DFT results

CaBi2ZrO6 (space group R3, no. 146), under an applied pressure of 3 GPa
functional: r2SCAN meta-GGA
remark: without LO-TO splitting
highest phonon wavenumber at q = 0 (without LO–TO splitting): 659 1/cm

Au4TeSe5 (space group I4/m, no. 87)
functional: SevenNet-l3i5 (machine-learned potential)
remark: without LO-TO splitting
highest phonon wavenumber at q = 0 (without LO–TO splitting): 173 1/cm

MgZn5O6 (space group C222, no. 21)
functional: GGA-PBEsol
remark: without LO-TO splitting
highest phonon wavenumber at q = 0 (without LO–TO splitting): 565 1/cm

SrCd4Se2S3 (space group Immm, no. 71)
functional: PET-OMAD-S (machine-learned potential)
remark: without LO-TO splitting
highest phonon wavenumber at q = 0 (without LO–TO splitting): 295 1/cm